Calculated properties

Ti(CH3)Cl3* + H* → Ti(CH3)Cl2* + HCl* on the Si-terminated C49-TiSi2(021) surface (lattice parameters a < c < b) by RPBE//rev-vdW-DF2 (remark: this method puts whole depositions too far uphill; an adsorbed state has a lower form, perhaps behind a barrier; the surface itself rearranges) => reaction energy at infinite separation of the adsorbed species 0.84 eV
a single Co adatom on monolayer 1T-PtS2 by r²SCAN+rVV10 (remark: may depend on the cell and k-mesh) => shortest interatomic distance to S at the top of the lowest hopping barrier 2.18 Å, Δz from the clean surface's topmost atom, at the saddle point of the hop with the lowest activation energy 1.29 Å, QTAIM (Bader) charge at the saddle point of the lowest-barrier hop 0.66 e, adatom local spin magnetic moment, magnitude, by Hirshfeld analysis at the saddle of the minimum-barrier hop 2.06 μB
amorphous In-Zn oxide (In:Zn = 1:1), Zn atom (bonded to 4 O at 1.88 to 2.11 Å), defect-free, quenched sample 7 by HSE06 on r²SCAN geometries (remark: such values missed their lab check; a learned potential made the glass) => ⁶⁷Zn NQCC (C_Q) -27.8 MHz
fluorinated (-111) facet of m-ZrO2 carrying 18.0 F per square nanometre, reaction Zr(dmae)3* + F* → Zr vacancy + ZrF(dmae)3(g) (dmae = 2-dimethylaminoethoxide) at a top Zr atom (originally bonded to 6 F; already out on the surface, 6.4 Å from its lattice site), 1.33 nm² cell of a rebuilt version of the surface by r²SCAN+rVV10 (remark: not checked against measurements; crowded by its periodic images; includes a rearrangement of the surface; the surface has many rebuilt forms, and lower ones may exist; the surface is metastable, as it has a lower form) => etch product desorption energy 4.23 eV
*RuO3 → *RuO2 + *O on the Al/Ru-terminated RuAl(110) facet by optB88-vdW//rev-vdW-DF2 (remark: the same calculation in rev-vdW-DF2 missed its lab check; the barrier may be far too high, as the top wasn't joined to the reactant; no saddle, as the path falls straight to the products) => E_a along the proposed path (from the adsorbed reactant) 0.35 eV, E_a,app along the proposed path (gas-phase reactant as reference) -5.10 eV
V_O near the a-HfO2/a-Al2O3 interface, distance to interface 1 = 0.1 Å, in a-Al2O3, neighbors 1 × Al, 2 × Hf, E_F − E_VBM(a-HfO2) = 0, μ from the O2 molecule by HSE06 (remark: one site in one model; a nearby site is lower; a lower state of another sort isn't counted; not checked against measurements) => E_form(q = +1) 2.76 eV
a-In-Ga-O (cation ratio In:Ga = 1:5), O atom (bonded to 2 Ga; 3.91 Å from the defect) at an O vacancy holding one H (charge -1; as H on metal; the missing O was bonded to 1 In and 2 Ga; nearest metals Ga at 1.3 Å, Ga at 1.8 Å, In at 2.4 Å, Ga at 3.1 Å and Ga at 3.6 Å) by HSE06 on r²SCAN geometries (remark: such values missed their lab check; a learned potential made the glass; the structure isn't a minimum in HSE06; it may ionize in a larger cell; metals trap two of the electrons, and in HSE06 such forms are almost never as stable as charge +1) => ¹⁷O NMR quadrupolar coupling parameter C_Q 5.45 MHz
clean Ge(001)-2×1, reaction H2S(g) → SH* + H* (dissociative adsorption) at the two atoms of one dimer (bare Ge and bare Ge), 2.56 nm² cell by HSE06-D3(BJ)//r²SCAN+rVV10 (remark: not checked against measurements) => energy of adsorption before reaction, with negative values for bound states -0.83 eV, energy change on going from the separated reactants to the product -1.73 eV
β-Si3N4(0001) surface terminated with 6.0 NH2 and 6.0 NH per nm², band of the Si-N stretch of NH2 bonded to Si (one mode per cell) at the reacting site after the step N-H* + SiMe2(NMe2)2 → N-SiMe(NMe2)2* + CH4, computational cell 1.5 nm² in area by rev-vdW-DF2 (remark: such values missed their lab check in r2SCAN+rVV10; the product may have lower forms) => ν̃_harm 824 cm⁻¹
cubic Y2O3 in Ia-3, Cu on Y's site, charge +2, spin 1, on the Y site with 6 O at a mean 2.28 Å, about C1 symmetry by HSE06 (remark: a lower, rearranged state exists) => summed spin population Σρ(Cu) 0.00 electrons, summed spin population Σρ(O) 2.04 electrons, summed spin population Σρ(Y) -0.04 electrons
Ti substituting for Al at the coincidence interface of Al-terminated θ-CuAl2(001) with Ti(0001), Γ = 1/1.08 atoms/nm², 3:15 interface supercell, twisted by 15°, Ti lattice strained 0.1% and -3.6% by RPBE (remark: the same calculation in r2SCAN missed its lab check; an idealized interface, with no sites tried inside the Ti; the partner has distorted; the interface was relaxed in a higher electronic state; the conductor would break within itself first; the fracture surfaces are metastable) => change in ideal work of separation per segregant atom, Rice-Wang thermodynamic model, segregant on the CuAl2 fracture surface (negative if embrittling) 0.26 eV
zincite (zinc monoxide), defect pair of a nitrogen-on-oxygen substitution and a nitrogen-on-oxygen substitution, charge -1, Cs symmetry, local vibrational mode: the highest of 3, shared by the defect's N and N by PBEsol at r²SCAN's lattice (remark: its lab check passed, but had no case like this; may lie within the host's longitudinal optical band) => ν_harm 600 cm⁻¹
monoclinic hafnium(IV) oxide in P2_1/c, defect pair of a magnesium-on-hafnium substitution and a sulfur-on-oxygen substitution, charge -1, spin 1/2, on the O site with 3 Hf at a mean 2.08 Å, about C1 symmetry, nucleus: O with 4 Hf at 2.14 to 2.23 Å, 2.9 Å from the atom with the most spin by r²SCAN on HSE06 geometries (remark: this charge is never the stable one; in a test radical the isotropic part was over 25% off the all-electron value) => ¹⁷O isotropic hyperfine coupling constant -11.9 MHz, ¹⁷O anisotropic hfi parameter (A∥ − a)/2 -5.33 MHz
zinc-blende indium monophosphide, defect pair of a cadmium-on-indium substitution and an oxygen-on-phosphorus substitution, charge 0, atom: P with 3 In at 2.53 to 2.56 Å and 1 Cd at 2.54 Å, 2.5 Å from the defect by HSE06 ΔSCF on r²SCAN geometries (remark: such values missed their lab check, which had only other elements; HSE06 may give another structure; one k-point can split like atoms by about 0.3 eV) => P 2p core-level shift relative to the perfect crystal -0.24 eV
diamond cubic elemental silicon, defect pair of substitutional gold and substitutional selenium, charge +1, spin 1, about C3v symmetry, nucleus: Si with 4 Si at 2.35 to 2.36 Å, 5.92 Å from the atom with the most spin, mean of 6 alike by PBEsol on HSE06 geometries (remark: the ground state is unsure) => N↑ − N↓ in the atom's Voronoi cell 0.034 electrons
wurtzite gallium mononitride in P6_3mc, defect pair of a boron-on-gallium substitution and a beryllium-on-gallium substitution, charge 0, Cs symmetry, local vibrational mode: the 2nd highest of 11, shared by the defect's Be and B by r2SCAN => modal KE fraction (N neighbour, 1.65 Å from defect B) 0.04, modal KE fraction (N neighbour, 1.66 Å from defect B) 0.04, angle of the mode eigenvector to the crystallographic c axis at the defect's boron atom 82 degrees
elementary step Co(CH3C(O)CHC(CH2)O)(acac)2* -> Co(acac)2* + CH3C(O)CHC(CH2)O* over Co(0001), acac: acetylacetonate by harmonic transition-state theory on rev-vdW-DF2 (remark: this method missed its lab check on barriers; close to its periodic image, so may depend on the cell's size; only an estimate, as no saddle converged) => log₁₀ of the forward rate constant k_f (s⁻¹) at 200 °C -0.8, log₁₀ of the forward rate constant k_f (s⁻¹) at 300 °C 1.3, log₁₀ of the forward rate constant k_f (s⁻¹) at 400 °C 2.7, log10 of the reverse rate constant in s⁻¹ at 300 °C, per site at unit coverages -1.3
amorphous In-Ga-Zn-O (In:Ga:Zn = 2:1:3), O atom (bonded to 1 In, 1 Ga and 2 Zn at 1.89 to 2.28 Å), pristine, quenched model 4 by HSE06 on r²SCAN geometries (remark: such values missed their lab check; a learned potential made the glass; the sign means little, as η is near 1) => ¹⁷O NMR quadrupolar coupling parameter C_Q 2.31 MHz
acid hydrolysis of the Sn–N bond by aqueous H3O⁺ in the SnF3-NHSn(OH)3 cluster model of an oxidized tin nitride surface, hydrolysis reaction, 3 additional explicit waters, etchant concentration 1 mol/L by PBE0-D3(BJ)/SMD//B3LYP-D4 (remark: this method missed its lab check; the metal has fewer neighbors than in many solids, so may react far more easily than its film; the metal may hold too few waters; ωB97M-V's barriers on metals are below measured ones; forms with a further bridge, which can be much lower, were left out) => activation free energy at 25 °C (largest rise from the reactants or any earlier minimum) 88.8 kJ mol⁻¹, log₁₀(k_TST/s⁻¹) per bond (25 °C, [etchant] = 1 M) -2.8
lone K adatom on free-standing Cairo-pentagonal monolayer PdSe2 by rev-vdW-DF2 (remark: not checked against measurements) => binding energy of the free neutral atom to the sheet (positive if bound) 1.90 eV
single W atom adsorbed on Pd(100) by r²SCAN+rVV10 (remark: this method missed its lab check on metal adatoms; the adatom is metastable, as it's lower once it enters or rearranges the surface; the slab's magnetism may be an artefact) => E_ads (vs. isolated atom, negative = bound) -6.667 eV
cubic elemental rhodium (Rh) in Fm-3m, compression ∥ [110], all other σ_ij = 0 by r2SCAN => true compressive stress at 0.8% compression 3.61 GPa, true compressive stress at 2% compression 9.63 GPa, true compressive stress at 4% compression 21.3 GPa, true compressive stress at 6% compression 34.9 GPa, true compressive stress at 8% compression 50.4 GPa, true compressive stress at 10% compression 68.0 GPa
hexagonal elemental ruthenium (Ru) in P6_3/mmc, randomly distributed Ti_Ru substitutional defects, defect-to-lattice-site ratio 12.0:100, frozen ions, orientationally averaged by PBEsol + Kubo-Greenwood => residual (zero-temperature) resistivity 45.1 μΩ-cm, residual electrical resistivity normalized by defect concentration 3.8 μΩ cm per % of sites
amorphous SiO2 with 4.1 OH per nm², reaction O-H* + Zr(NMe2)4 → O-Zr(NMe2)3* + HNMe2 (first ligand exchange), 1.45 nm² cell by r²SCAN+rVV10 (remark: one patch of a glass that a learned potential made) => pre-reaction HOMO level of the slab relative to E_vac -8.14 eV, lowest unoccupied orbital energy of the unreacted slab on the vacuum scale -1.94 eV
intergranular diffusion of N along the Σ5 (210)[001] symmetrical tilt boundary in fcc Ag by PBEsol (remark: the same calculation in r2SCAN missed its lab check) => substitutional N energy relative to the most stable N site there 0.25 eV, ΔE(N_i) relative to the most stable N state there 0.00 eV
HfSiO4 in I41/amd, Ni on Hf's site, charge 0, spin 1, about C1 symmetry by PBEsol on HSE06 geometries => summed spin population Σρ(Hf) 0.01 electrons, summed spin population Σρ(Ni) 1.62 electrons, summed spin population Σρ(O) 0.35 electrons, summed spin population Σρ(Si) 0.01 electrons
the reaction Si2H6* + Cl* → SiH3SiH2* + HCl* on Ni/Si-terminated NiSi(111) precovered with 6.9 Cl per nm², 1.16 nm² cell by harmonic transition-state theory on RPBE//rev-vdW-DF2 (remark: the layer rearranges into a higher form than its reference, and a lower one may exist; the surface itself rearranges) => log10(k_f/s⁻¹) at 200 °C, per site at unit coverages -1.4, log10(k_f/s⁻¹) at 300 °C, per site at unit coverages 1.0, log10(k_f/s⁻¹) at 400 °C, per site at unit coverages 2.6
aqueous conversion of [Hf(C6H4NO2)(OH)(H2O)5]²⁺ (dodecahedral, singlet, ligand bound by 1 carboxyl O and 1 ring N) to [Hf(C6H5NO2)(OH)2(H2O)3]²⁺ (octahedral, singlet, ligand bound by 1 carboxyl O, protonated at ring N), balanced by liquid water; ligand, in any protonation state: picolinate by PBE0-D3(BJ)/SMD//B3LYP-D4 with no outer waters (remark: not checked against measurements) => standard Gibbs energy difference (products − reactants) at 25 °C -8.7 kJ mol⁻¹
a single V adatom at a close-packed step of V(110) by RPBE (remark: the same calculation in r2SCAN+rVV10 missed its lab check on barriers; functionals disagree on its spin) => hop barrier on the terrace at the top of the step 0.119 eV, barrier to adatom hopping along the ascending step edge, on the lower terrace side 0.204 eV, hopping barrier for interlayer transport down the step, measured from the upper-edge site 1.248 eV, E_ES (hopping), descent saddle relative to terrace saddle 1.291 eV, step-edge exchange barrier for downward transport, referenced to the adatom at the upper edge 0.312 eV, additional step-edge barrier for exchange descent, taken as descent saddle energy minus terrace saddle energy 0.355 eV
V_N–F pair near the Al2O3/Al0.25Ga0.75N(0001) heterointerface, Ga-face Al0.25Ga0.75N(0001)/Al2O3, interface no. 1, 1.5 Å on the Al0.25Ga0.75N side by HSE06 (remark: one site in one model) => total spin magnetisation in charge state +2 0.00 μB, closest-neighbor bond length of the F atom, to Al, charge state +2 1.914 Å, IAO partial charge on F (charge state +2) -0.46 e
monoclinic ZrO2 in P21/c, C on O's site next to Y on Zr's site, charge +3, on the O site with 3 Zr at 2.05 to 2.16 Å, atom: O with 1 C at 1.30 Å, 2 Zr at 2.27 to 2.57 Å and 1 Y at 2.29 Å, 1.3 Å from the defect by PBEsol ΔSCF on r²SCAN geometries (remark: such values missed their lab check) => oxygen 1s core-electron binding energy minus its value at the same site in the defect-free lattice 3.49 eV, O 1s XPS chemical shift vs. the mean of all oxygen sites in the defect-free crystal 3.27 eV
aqueous oxidation of the Ge-Si bond of Ge(OH)2-Si on an edge of a ten-atom cage cut from silicon and capped with H, as on a (100) face, with Si elsewhere (a cluster model of SiGe) by HO2⁻, 3 extra explicit H2O, [etchant] = 1 M, multistep oxidation pathway by r²SCAN-D4/SMD//B3LYP-D4 (remark: this method missed its lab check; the change with temperature is unreliable; ωB97M-V's barriers for Ge and SiGe are far above those from measured etch rates) => log₁₀(k_TST/s⁻¹) per bond (80 °C, [etchant] = 1 M) 8.2